{"formula": "ordered Ta₀.₅Nb₁.₅CP", "sg": "P3m1", "xc": "PBEsol", "remark": "without LO-TO splitting", "highest-frequency Γ mode without LO–TO splitting [cm-1]": 636}
{"formula": "TiVS4", "sg": "P2/m", "xc": "AM05+SOC", "total magnetic moment per atom [Bohr magnetons per atom]": 0.14}